- CsKCuBrCl6 (P42/mmc): DD-r2SCANH calculated band gap 1.51 eV
- Li2MgCdAs2 (P-4m2): r²SCAN m_e* 0.12 m_e